- CaCuO2 in P4/mmm: r2SCAN+rVV10 ΔHf -2.1 eV per atom
- CeRh2Au in Fm-3m: DFT-r2SCAN ΔHf -0.6 eV per atom
- C4 S6 in P21/c: r2SCAN+rVV10 ΔHf 0.3 eV per atom
- B2 Mn5 Si1 in I4/mcm: DFT-PBEsol ΔHf -0.4 eV per atom